scandium hafnium nitride (ScHf₃N) in P3m1
functional: r2SCAN
modulus of rigidity: 68 GPa
E: 173 GPa